IrO₂ in P4₂/mnm, +1% uniaxial deformation along [110] / SevenNet-0 (machine-learned potential) / E_strained − E_unstrained 0.959 meV/atom / σ_uniaxial (tensile > 0) 2.825 GPa
AgBaGa in P4/nmm / r2SCAN / ρλ along the c-axis 83.81 10⁻¹⁶ Ω m²
La₄P₃Sb in Cmmm / HSE06 / volume 29.4 A^3/atom
D022 NbAl3 in I4/mmm, -1% uniaxial strain along [100] / PBEsol / D(E) averaged from about 0.2 eV below to about 0.2 eV above EF 0.161 states/eV per atom / ⟨vF⟩ 2.931 10⁵ m/s / E_strained − E_unstrained 1.054 meV/atom / σ_uniaxial (tensile > 0) -2.174 GPa
Co₃Rh₂Ta₃ in Amm2 / r2SCAN / D(E) averaged from about 0.4 eV below to about 0.4 eV above EF 0.808 states/eV per atom / highest Γ-point phonon frequency of the simulation cell 234.1 cm-1 / formation energy referenced to the Cmmm phases of Ta₃Rh₅ and Ta₃Co₅ 28.68 meV/atom
Sr₄Te₃ in R3̄m, 1 GPa / r2SCAN / unit-cell edge length a 4.618 Å / lattice parameter c 45.56 Å / density 4.342 g/cm³ / average nearest-neighbour interatomic distance 3.300 Å / distance from tellurium to the closest atom in its first coordination shell 3.295 Å / longest Te–neighbour distance in the first coordination sphere 3.313 Å
W in Pm3̄n, (110) biaxial strain, ε = +1.2% / MS2 / D(E) averaged from about 0.2 eV below to about 0.2 eV above EF 0.311 states/eV per atom
CdO₆V₂ in Amm2 / SevenNet-l3i5+D3(BJ) (machine-learned potential) / arithmetic mean of the Voigt and Reuss shear moduli 8.42 GPa / E_Hill 23.85 GPa / Voigt-Reuss-Hill Poisson ratio ν_VRH 0.416 / longitudinal acoustic velocity (polycrystalline average) 4.221 km/s / aggregate shear-wave velocity VS 1.603 km/s / θD from elastic constants 208.7 K
ClPSe in P3m1 / PET-OMat-S+D3(BJ) (machine-learned potential) / formation energy -0.32 eV per atom
Cd₃Mg₂SSe₄ in R3m, +1.5% (0001) biaxial strain, out-of-plane dimension fixed / PBEsol / lowest q = 0 optical phonon frequency ν_opt (minus sign if imaginary) 26.00 cm-1
AlGa₃P₂Sb₂ in Amm2 / r2SCAN+D3(BJ)-ATM / theoretical VBM–CBM gap 0.57 eV
AgAu₃ in Pmm2, 1.5 GPa / PBEsol (remark: without LO-TO splitting) / ω_max(Γ) 164 cm-1
AlRh₂Si₂ in P3̄m1, using the Ni₂AlSi₂ cell parameters / PBEsol / lowest q = 0 optical phonon frequency ν_opt (minus sign if imaginary) 192.2 cm-1
C₃CaCd₂N₆ in C2/m / PBEsol (remark: doubtful: it relaxed to a cell whose proportions differ from the given one's by over 8%) / bulk elastic modulus 89 GPa
AsGa₂In₂N₃ in Cm / r2SCAN / mean interatomic distance between gallium and its 3 nearest neighbouring atoms 2.011 Å
K₂Li₂O₄Th in C2/m / HSE06 / formation energy -2.35 eV per atom